Calculated properties

3C-SiC, substitutional Au on the C site (Au(C)), q = +2, 1 unpaired spin, defect density 1e20 cm⁻³, without phonon-carrier scattering | r2SCAN + T-matrix and Boltzmann transport (remark: this method missed its lab check on dopants that give free carriers; leaves out scattering by the defect's spin or reorientation; may not be converged in the phonon mesh; rough, as its electronic state depends on the k-points; its structure depends on the supercell's size) | lattice thermal conductivity at 300 K (with only the defect's mass change): 164 W/(m K)